Computed values

crystal; space group; functional; result
Rb2NbO2F3; Pnma; r2SCAN; "electron density of states mass 6.9 m_e; effective density of conduction states at 300 K 4.5e+20 per cm³; distance to the next conduction band 0.00 eV; hole mass 8.4 m_e; hole density of states mass 14 m_e; effective density of valence states at 300 K 1.3e+21 per cm³"
chiolite-type Na5Fe3F14; P4/mnc; r²SCAN+U; "electron density of states mass 17 m_e; effective density of conduction states at 300 K 1.8e+21 per cm³; distance to the next conduction band of its spin 0.00 eV; distance to the conduction bottom of the other spin 0.20 eV; hole density of states mass 15 m_e; effective density of valence states at 300 K 1.5e+21 per cm³"
FeSc2SnO6; P1; r²SCAN+U; "electron density of states mass 0.53 m_e; effective density of conduction states at 300 K 9.8e+18 per cm³; distance to the next conduction band of its spin 0.87 eV; hole mass 49 m_e; hole density of states mass 24 m_e; effective density of valence states at 300 K 3e+21 per cm³"
AgHgSI; Pmma; r²SCAN+rVV10; "electron density of states mass 0.30 m_e; effective density of conduction states at 300 K 4.2e+18 per cm³; distance to the next conduction band 0.64 eV; hole mass 1.5 m_e; hole density of states mass 4.4 m_e; effective density of valence states at 300 K 2.3e+20 per cm³"
LaAg3(CN)6·3H2O; P63/mcm; r²SCAN+rVV10; "electron density of states mass 0.94 m_e; effective density of conduction states at 300 K 2.3e+19 per cm³; distance to the next conduction band 0.00 eV; hole mass 2.0 m_e; hole density of states mass 3.2 m_e; effective density of valence states at 300 K 1.4e+20 per cm³"
RbLaMnS3; Cmcm; r²SCAN+rVV10; "electron density of states mass 3.1 m_e; effective density of conduction states at 300 K 1.4e+20 per cm³; distance to the next conduction band of its spin 0.16 eV; hole mass 3.0 m_e; hole density of states mass 3.1 m_e; effective density of valence states at 300 K 1.4e+20 per cm³"
Cs2Pu3RuO12; C2/m; r2SCAN; "electron density of states mass 1.4 m_e; effective density of conduction states at 300 K 4e+19 per cm³; distance to the next conduction band of its spin 0.12 eV; distance to the conduction bottom of the other spin 0.16 eV; hole mass 4.1 m_e; hole density of states mass 3.6 m_e"
CsCuCdS2; Cmme; r²SCAN+rVV10; "electron density of states mass 0.47 m_e; effective density of conduction states at 300 K 8.2e+18 per cm³; distance to the next conduction band 0.18 eV; hole mass 1.8 m_e; hole density of states mass 1.7 m_e; effective density of valence states at 300 K 5.6e+19 per cm³"
C8H7N3O3S; P-1; r²SCAN+rVV10; "electron density of states mass 6.5 m_e; effective density of conduction states at 300 K 4.1e+20 per cm³; distance to the next conduction band 0.07 eV; hole mass 5.8 m_e; hole density of states mass 5.9 m_e; effective density of valence states at 300 K 3.6e+20 per cm³"
WHCl6; P-1; r²SCAN+U+rVV10; "electron density of states mass 3.4 m_e; effective density of conduction states at 300 K 1.6e+20 per cm³; distance to the next conduction band of its spin 0.17 eV; hole mass 6.9 m_e; hole density of states mass 6.7 m_e; effective density of valence states at 300 K 4.4e+20 per cm³"
AgAuAl2O4; P-6m2; r2SCAN; "electron density of states mass 0.71 m_e; effective density of conduction states at 300 K 1.5e+19 per cm³; distance to the next conduction band 1.52 eV; hole mass 0.73 m_e; hole density of states mass 3.9 m_e; effective density of valence states at 300 K 1.9e+20 per cm³"
RbNiAsBr6; P312; r²SCAN+U+rVV10; "electron density of states mass 13 m_e; effective density of conduction states at 300 K 1.1e+21 per cm³; distance to the next conduction band of its spin 0.00 eV; distance to the conduction bottom of the other spin 0.69 eV; hole mass 7.3 m_e; hole density of states mass 10 m_e"